CHCHCHCHC on Al/Cu-terminated θ-CuAl2(101); rev-vdW-DF2; Bader net charge Q_ads: -3.01 e; adsorbate-induced work function change, one adsorbate per 1.41 nm²: -0.30 eV; highest adsorbate normal-mode frequency (harmonic approximation): 3060 cm-1
gas-phase ligand exchange Mo((CH3)3CN)2(N(CH3)2)2 + BH3 → MoH((CH3)3CN)2(N(CH3)2) + BH2N(CH3)2; r2SCAN-D4//ωB97X-D3(BJ) (remark: not checked against measurements); singlet TS enthalpy at 298 K with respect to the isolated reactants (step 2 of 2): -106.6 kJ mol⁻¹
H2O2-induced oxidation in water of the Ge–Si linkage in a GeH(OH)2–SiH3 cluster representing SiGe, 3 further explicit waters, etchant at 1 mol/L, a second alternative to the lowest path found, multistep oxidation; ωB97M-V/SMD//B3LYP-D4 (remark: this method missed its lab check; rough, as a constrained structure stands in for a saddle; ωB97M-V's barriers for Ge and SiGe are far above those from measured etch rates); Δ‡G at 25 °C (greatest increase from the reactants or any preceding local minimum): 87.9 kJ mol⁻¹
B diffusion along the Σ13 (31-40)[0001] symmetric tilt grain boundary in hcp Ru; DFT-r2SCAN (remark: this method missed its lab check); interstitial B migration energy along [0001]: 1.13 eV; interstitial B migration energy along [5-720]: 2.30 eV
aqueous etching reaction in which HF acts with ethanoic acid to split the Si–N bond of Si(NH2)2(OH)-NHSiH3 (a model cluster for Si3N4), 3 additional explicit water molecules, 1 M preassociated etchant, associative pathway; ωB97M-V/C-PCM//B3LYP-D4 (remark: this method missed its lab check); Gibbs free energy of the first transition state (Si-F bond formation) relative to the separated reactants at 25 °C: 7.5 kJ mol⁻¹; free energy of intermediate 1 (adduct) at 25 °C with respect to the separated reactants: -46.0 kJ mol⁻¹; G_rel of intermediate 2 (adduct, 25 °C, reference: reactants at infinite separation): -49.2 kJ mol⁻¹; ΔG(isolated reactants → TS3) at 25 °C with the Si-O bond forming in TS3: -31.7 kJ mol⁻¹
Li-doped monoclinic HfO2 (P21/c) with Li on 6.25% of cation sites and charge-compensating vacancies on 4.69% of O sites, zero stress, one Hf30Li2O61 special quasirandom structure (SQS); HSE06 on r2SCAN+rVV10 geometries (remark: not checked against measurements); calculated electronic band gap (counting any defect levels): 5.30 eV
hydroxylated α-Al2O3(0001), with 15.3 bridging OH per nm², band of the bend of OH bonded to two Al (mixed with the symmetric N-C stretch of CH3 bonded to N; rock of CH3 bonded to N; the higher in wavenumber of 2 such; one mode per cell) at the reacting site after the step O-H* + SiMe2(NMe2)2 → O-SiMe2(NMe2)* + HNMe2, 1.4 nm² cell; rev-vdW-DF2 (remark: not checked against measurements; the product may have lower forms); IR intensity per cell with the field normal to the surface: 0.4 km/mol
Si2Cl6 on bare beta-Si3N4(0001), intact molecule, surface coverage 0.67 nm^-2; ωB97M-V//r2SCAN+rVV10 (remark: not checked against measurements; partly dissociated, with a bond stretched by over 18%; the surface is metastable, as it has a lower form; at best metastable, as a reacted form is lower in r2SCAN+rVV10); Ead (negative values indicate attraction to the surface): -4.09 eV